Simulation summary

Cs$_{2}$NaCrF$_{6}$ [Fm$\bar{3}$m], neutral Cs vacancy, 40-atom cell by DFT-r2SCAN => net spin moment of the cell 11 μB, largest spin moment on one atom 2.358 μB